| Formula | Symmetry | System | Theory | Remark | Result |
|---|---|---|---|---|---|
| Ir₉Ag₂Cu | Pm | - | r²SCAN | doubtful: it includes the strain energy of another functional's geometry | formation energy 0.20 eV per atom |
| Pt₂Ge | P31m | neutral Ge monovacancy (VGe) (site 1 of 2), 27-atom cell, Ge-rich | GGA-PBEsol | - | formation energy 2.68 eV |
| Si₃GeN₄O₂ | P1 | - | GGA-PBE | - | formation energy -1.32 eV per atom |
| In₅Sb₄Bi | R3m | - | SevenNet-l3i5 (machine-learned potential) | - | lowest optical phonon at the zone centre (negative if imaginary) 19.16 cm⁻¹ |